1. TaTiHf2N [No. 123], neutral vacant Ta site (VTa), 40-atom simulation cell: hybrid DFT (HSE06) density of states within about 0.4 eV of the Fermi energy 0.493 states/eV per atom
2. Y5PtAu4 [P4/mmm], (101) surface, 10.4 Å film: MS-PBEl calculated E_gap 0.0 eV